{"compound": "fluorinated rutile SnO2(110), with 4.7 terminal F and 4.7 bridging F per nm²", "system": "band of the symmetric Sn-F stretch of F bonded to two Sn (6 modes per cell), computational cell 1.3 nm² in area", "method": "rev-vdW-DF2", "remark": "not checked against measurements", "IR intensity per cell with the field normal to the surface [km/mol]": 51}
{"compound": "4-atom Ni cluster on CH₃-covered Si(111) with full coverage of one CH₃ on each top-layer Si atom", "system": "not reacted with the substrate", "method": "PBEsol", "remark": "the same calculation in r2SCAN+rVV10 missed its lab check; an atom lies within the surface; the lowest form lies wholly beneath the top layer; the flat form isn't level", "heaped or upright minus flat-lying energy difference [eV]": 0.21}
{"compound": "amorphous oxide of In and Ga in the atomic ratio 1:1", "system": "O atom (bonded to 2 In and 1 Ga; 2.61 Å from the defect) at an O vacancy with one H 3.3 Å away (charge -1; as H on metal; the missing O was bonded to 1 In and 2 Ga; the metals nearest to the vacant site are In at 1.5 Å, Ga at 1.7 Å, Ga at 2.7 Å, Ga at 3.5 Å and In at 3.7 Å)", "method": "r2SCAN", "remark": "such values missed their lab check; a learned potential made the glass; metals trap two of the electrons, and in HSE06 such forms are almost never as stable as charge +1", "electric quadrupole coupling constant C_Q of the O-17 nucleus [MHz]": 4.34, "asymmetry parameter of the nuclear quadrupole interaction": 0.81}
{"compound": "anatase titanium dioxide", "space_group": "I4₁/amd, no. 141", "system": "aluminum substituting for titanium, total magnetic moment 2 μB for q = +1 and 1 μB for q = 0", "method": "r2SCAN", "remark": "the same atoms are lower as another defect; one charge would lose its carrier to a band; such energies were too low in their lab check", "vertical photoluminescence energy for electron capture at charge +1 [eV]": 1.67}
{"compound": "aqueous reaction in which HF breaks the Ge-Ge bond of the Ge model cluster Ge(GeH₃)(OH)₂-GeH₃", "system": "adduct-free direct pathway, 1 M etchant, 2 added explicit waters", "method": "r²SCAN-D4/SMD//B3LYP-D4", "remark": "this method missed its lab check; ωB97M-V's barriers for Ge and SiGe are far above those from measured etch rates", "ΔG‡ at 25 °C (maximum rise in G from the reactants or any prior minimum) [kJ mol⁻¹]": 127.1, "log10 of the Eyring rate constant per bond (s⁻¹) at 25 °C and 1 M etchant": -9.5}
{"compound": "amorphous oxide of Ga and Zn in the atomic ratio 5:1", "system": "Ga atom (bonded to 4 O; 3.81 Å from the defect) at an O vacancy (charge 0; the missing O was bonded to 2 Ga and 1 Zn; nearest metals Ga at 1.6 Å, Ga at 1.6 Å, Zn at 2.3 Å, Ga at 2.9 Å and Ga at 3.2 Å)", "method": "LAK on r²SCAN geometries", "remark": "such values missed their lab check; a learned potential made the glass", "⁷¹Ga quadrupole coupling C_Q (eQV_zz/h) [MHz]": 25.0}
{"compound": "gaseous PMe2(SiMe3)", "system": "name: dimethyl(trimethylsilyl)phosphine", "method": "ωB97M-V//ωB97X-D3(BJ)", "remark": "not checked against measurements", "VIE [eV]": 8.02, "ionization energy (adiabatic) [eV]": 7.29}
{"compound": "isolated neutral Ta–Hg atom pair", "system": "lowest state found, E(AB) − E(A) − E(B)", "method": "scalar-relativistic ωB97M-V", "remark": "not checked against measurements; lacks spin-orbit coupling, which matters here", "two-body interaction energy at 2 Å separation [eV]": 5.263, "two-body interaction energy at 2.2 Å separation [eV]": 2.159, "two-body interaction energy at 2.4 Å separation [eV]": 0.742, "two-body interaction energy at 2.6 Å separation [eV]": 0.129, "two-body interaction energy at 2.8 Å separation [eV]": -0.110}
{"compound": "missing O atom near the interface of noncrystalline SiO₂ with the β-Ga₂O₃(010) surface", "system": "5.3 Å into β-Ga₂O₃ from interface 1, site bonded to 3 Ga", "method": "HISS", "remark": "one site in one model; shallow levels aren't counted", "lowest-formation-energy charge state, E_F at VBM of β-Ga₂O₃ [e]": 2, "favored defect charge state with the Fermi level at E_C of β-Ga₂O₃ [e]": 0.00}
{"compound": "reaction HCl* → Cl* + H* on Ru/Si-terminated CsCl-type RuSi(110) precovered with 8.2 Cl per nm²", "system": "slab area 0.97 × 10⁻¹⁴ cm² per cell", "method": "harmonic transition-state theory on RPBE//rev-vdW-DF2", "remark": "the surface itself rearranges; the layer rearranges into a higher form than its reference, and a lower one may exist; the layer rearranges into a lower form than its reference; the layer has a lower arrangement that the search missed; the search may have missed a lower arrangement of the layer", "log10 of the reverse rate constant in s⁻¹ at 300 °C, per site at unit coverages": 12.0}
{"compound": "amorphous Si₄₀O₇₀ (SiOₓ, x = 1.75)", "system": "reaction Si-O + HBr → Si-Br + H-O of one molecule with one Si-O bond, cleavage of one 1.65 Å bond selected for a low-lying TS, attacked Si coordinated to 3 O and 1 Si, departing O to 2 Si, bond angle 135° at that O", "method": "r²SCAN+rVV10", "remark": "this method missed its lab check on reaction energies; the glass is a bond-switching model", "change in Gibbs free energy on reaction at 1 bar per gaseous species and 25 °C [eV]": 0.42, "change in Gibbs free energy on reaction at 1 bar per gaseous species and 400 °C [eV]": 0.99, "change in Gibbs free energy on reaction at 1 bar per gaseous species and 900 °C [eV]": 1.73}
{"compound": "a shorted capacitor of wurtzite Al0.75Y0.25N (0001) between C-ended TaC(111) electrodes", "system": "8 cation planes thick, ordered alloy with zigzag chains of the rarer cation, rock-salt TaC strained to fit the film, abrupt single-domain model", "method": "RPBE on r²SCAN+rVV10 geometries", "remark": "the same calculation in HSE06 missed its lab check; the electrode is strained by up to 6.2%", "Φ_n (P pointing away from the interface) [eV]": 0.95, "electron injection barrier at the electrode to which the polarization points [eV]": 1.80, "p-type Schottky barrier with polarisation pointing away from the interface [eV]": 1.90, "E_F − E_V at the interface that the polarisation points towards [eV]": 1.05}
{"compound": "cubic TaC (tantalum carbide)", "space_group": "Fm3̄m, no. 225", "system": "interstitial cadmium", "method": "r2SCAN", "remark": "not checked against measurements; it pushes an atom of C off its site", "E_sol(Cd) vs. bulk Cd [eV]": 12.15}
{"compound": "diffusion of the pair of substitutional Al and a vacancy on Ti sites along the Σ3 (111)[1-10] symmetric tilt grain boundary in rock-salt TiN", "method": "RPBE", "remark": "not checked against measurements", "defect segregation energy with respect to bulk TiN (negative = bound) [eV]": 0.04}
{"compound": "bare RuAl(110) following oxygen adsorption, 12.0 × 10¹⁴ cm⁻² O added", "system": "reaction H2O(g) → O(surface) + H2(g), periodic surface cell, 1.00 nm² in area", "method": "rev-vdW-DF2//r²SCAN+rVV10", "remark": "r2SCAN+rVV10 missed its lab check; a rebuilt layer, which a real surface needn't reach; r2SCAN+rVV10's magnetism here may be an artefact", "average reaction energy from zero to this coverage [eV]": -1.30}
{"compound": "O-covered Pt(111) (0.25 ML, fcc sites, 2×2)", "system": "C atom (in C9H15Pt; bonded to 3 C and Pt) of the adsorbed product of the step Pt(MeCp)Me3 → C9H15Pt* + H* (Pt(MeCp)Me3 dissociates at a C-H bond of the ring's methyl), adsorbate coverage of 0.94 per nm²", "method": "r²SCAN ΔSCF on r²SCAN+rVV10 geometries", "remark": "its lab check passed, but had no case like this; the program warned about the relaxation's electronic state; the product may have lower forms", "C 1s BE (vs. E_F, one-point calibration to experiment) [eV]": 284.44}